Computed values

Crystal & Symmetry & Case & Theory & Remark & Result \\
\hline
GaAl$_7$P$_3$As$_5$ & No. 6 & neutral As vacancy (V$_{\mathrm{As}}$) (site 4 of 5), calculated in a cell of 32 atoms & DD-RSH-CAM & doubtful & cell spin magnetic moment 1 μ_B \\
lead selenate (001) & No. 14 & 10.5 Å slab & rev-vdW-DF2 & - & conduction band minimum below the vacuum level 4.15 eV \\
Pd$_5$In$_2$Ge (100) & No. 55 & 14.0 Å slab & r2SCAN+SOC & doubtful: it includes the strain energy of another functional's geometry & surface energy γ 1.04 J m⁻² \\
Ba2WO5 & Pnma & Au substituting for W, 1 in 4 & PBEsol & - & substitution energy 10.88 eV \\
Ga$_2$AlN$_3$ & No. 156 & substitutional C on the N site (C$_{\mathrm{N}}$) (site 2 of 6), 4.17% C substitution & r2SCAN & - & cell length a 3.160 Å; unit-cell parameter c 15.47 Å; mean distance between the dopant and its 4 nearest neighbours 1.957 Å; relative change in volume per atom 0.550 % \\
CdSnSCl2 & Cmcm & sheet, 1 layer & rVV10 & - & calculated min. direct gap 2.837 eV \\
La$_2$Cu$_6$P$_3$ & No. 157 & neutral P on the Cu site (P$_{\mathrm{Cu}}$) (7-fold site), calculated in a cell of 33 atoms & PBEsol & - & D(E) averaged from about 0.4 eV below to about 0.4 eV above E$_F$ 0.346 states/eV per atom \\
Pd$_2$Ag$_7$ & No. 189 & neutral Pd on the Ag site (Pd$_{\mathrm{Ag}}$) (13-fold site), calculated in a cell of 27 atoms & r2SCAN & - & D(E) averaged from about 0.4 eV below to about 0.4 eV above E$_F$ 0.280 states/eV per atom \\